low-density amorphous InGaZnO4 (5.24 g/cm³), H atom (neighbours Ga at 1.65 Å (which has 4 O), Zn at 1.75 Å (3 O); nearest O at 2.80 and 2.82 Å) at an O vacancy holding one H (charge 0; as H on metal; the missing O was bonded to 1 In, 1 Ga and 1 Zn; nearest metals Ga at 1.7 Å, Zn at 1.9 Å, Zn at 2.9 Å, In at 3.1 Å and In at 3.6 Å); LAK on r²SCAN geometries (remark: a learned potential made the glass; it may ionize in a larger cell); net s spin on the atom (in its PAW sphere) 0.002 electrons